| Formula | Space group | Functional | Calculated absorption onset relative to the band gap [eV] | Direct absorption onset at α = 10 μm⁻¹ [eV] | α_direct at λ = 589 nm [per μm] | Ideal PCE at 0.5 μm absorber thickness (direct transitions only) [%] |
|---|---|---|---|---|---|---|
| Ag2MgGeO4 | I-4 | r2SCAN shifted to the HSE06 gap | 0.26 | 4.80 | 0.00 | 14.5 |
| potassium yttrium actinium telluride K2YAcTe4 | P2/m | r2SCAN shifted to the HSE06 gap + spin-orbit coupling | 0.59 | 2.79 | 0.015 | 9.7 |
| rubidium lanthanum actinium telluride Rb3La2AcTe6 | C2/m | r2SCAN shifted to the HSE06 gap + spin-orbit coupling | 0.47 | 2.78 | 0.00 | 8.9 |
| AgVICl6 | P1 | r2SCAN+rVV10 shifted to the HSE06 gap | 0.12 | 2.66 | 4.4 | 21.1 |
| thallium nickel oxide TlNi3O6 | C2/m | r2SCAN+U shifted to the HSE06 gap | 0.23 | 2.18 | 6.9 | 20.5 |
| CsBiGeI6 | P312 | r2SCAN shifted to the HSE06 gap + spin-orbit coupling | 0.04 | 2.57 | 0.00 | 17.7 |
| RbCO2N4 | C2/c | r2SCAN shifted to the HSE06 gap | 0.00 | 3.37 | 0.00 | 12.7 |
| copper zinc oxide Cu2ZnO4 | I41/amd | r2SCAN shifted to the HSE06 gap | 0.20 | 2.82 | 0.00 | 12.3 |
| strontium iron ruthenium oxide Sr4FeRuO8 | Cmmm | r2SCAN+U shifted to the HSE06 gap | 0.09 | 2.62 | 0.58 | 17.0 |
| calcium palladium vanadium oxide CaPdVO5 | P-1 | r2SCAN shifted to the HSE06 gap | 0.00 | 1.09 | 7.9 | 32.2 |
| Y2GeTe4 | C2/m | r2SCAN+rVV10 shifted to the HSE06 gap | 0.28 | 2.01 | 16 | 24.4 |
| cesium cobalt palladium fluoride Cs2CoPd3F12 | P-1 | r2SCAN+U shifted to the HSE06 gap | 0.10 | 2.62 | 1.3 | 19.8 |